compound	symmetry	method	result
TlCuZrSeS2	Cmcm	HSE06 hybrid DFT	computed min. direct gap 1.26 eV; computed band gap with SOC 1.19 eV; computed direct band gap with SOC 1.24 eV
carbon dioxide	P42/mnm	r²SCAN+rVV10	electron eff. mass (ab plane) 0.64 m_e; c-axis electron effective mass 0.87 m_e